Computed values

## gas-phase dissociative ionization e⁻ + Ta(NEtMe)3 → Ta(NEtMe)2⁺ (rearranged) + NEtMe + 2 e⁻
r2SCAN-D4//ωB97X-D3(BJ) results
remark: not checked against measurements; a ground state's spin is unsure
E_th (thermochemical, 0 K): 8.77 eV

## dissociative attachment process e + GaOF → F⁻ + GaO in the gas phase
ωB97M-V//ωB97X-D3(BJ) results
remark: not checked against measurements
E_th (thermochemical, 0 K): 1.24 eV

## the gas-phase dissociative electron attachment e⁻ + SiF2(NHMe) → SiF(NHMe) + F⁻
r2SCAN-D4//ωB97X-D3(BJ) results
remark: not checked against measurements
E_th (thermochemical, 0 K): 1.45 eV

## gas-phase dissociative ionization e⁻ + SiH3(dmp) → SiH3 + dmp⁺ (rearranged) + 2 e⁻, dmp: 3-dimethylaminopropyl
PBE0-D3(BJ)//ωB97X-D3(BJ) results
remark: not checked against measurements
E_th (thermochemical, 0 K): 8.56 eV

## gas-phase dissociative ionization e⁻ + GaCpMe2 → GaCpMe + CH3⁺ + 2 e⁻
PBE0-D3(BJ)//ωB97X-D3(BJ) results
remark: not checked against measurements
E_th (thermochemical, 0 K): 13.03 eV

## the gas-phase dissociative electron attachment e⁻ + RhCp(chd) → RhCp⁻ + chd, chd: 1,3-cyclohexadiene
ωB97M-V//ωB97X-D3(BJ) results
remark: not checked against measurements
E_th (thermochemical, 0 K): 2.61 eV

## gas-phase dissociative ionization e⁻ + BH2Ph → BHPh + H⁺ + 2 e⁻
B2GP-PLYP-D3(BJ)//ωB97X-D3(BJ) results
remark: not checked against measurements
E_th (thermochemical, 0 K): 18.01 eV

## gas-phase ion-pair formation e⁻ + MoMe3 → MoMe2⁺ + CH3⁻ + e⁻
PBE0-D3(BJ)//ωB97X-D3(BJ) results
remark: not checked against measurements
E_th (thermochemical, 0 K): 9.93 eV